Calculated properties

cubic BN, S substitutional on N complexed with a vacant N site, charge +1, spin 1/2, about Cs symmetry, nucleus: B with 4 N at 1.55 to 1.57 Å, 2.45 Å from the atom with the most spin, mean of 2 alike
functional: r2SCAN on HSE06 geometries
remark: a lower, rearranged state exists; in a test radical the isotropic part was over 25% off the all-electron value
isotropic ¹¹B hyperfine coupling constant: 9.18 MHz
axial part b of the boron-11 hyperfine tensor (where A∥ = a + 2b): 1.05 MHz